Calculated properties

DFT (r2SCAN) gives Sn3Te2Se in P-3m1, No. 164 (remark: without LO-TO splitting) a maximum zone-center phonon frequency (no LO-TO splitting) of 141 cm-1.
DFT (r2SCAN) gives SrCaIr4Ge4 in Cmmm (+1.5% biaxial strain in the (001) plane) (remark: without LO-TO splitting) a maximum zone-center phonon frequency (no LO-TO splitting) of 248 cm-1.
DFT (r2SCAN) gives Gd3ScC in Pm-3m, No. 221 (at the lattice parameters of Gd3ScO) (remark: without LO-TO splitting) a maximum zone-center phonon frequency (no LO-TO splitting) of 230 cm-1.
DFT (r2SCAN) predicts that Hf2N2S in P63/mmc (remark: without LO-TO splitting) has a maximum zone-center phonon frequency (no LO-TO splitting) of 651 cm-1.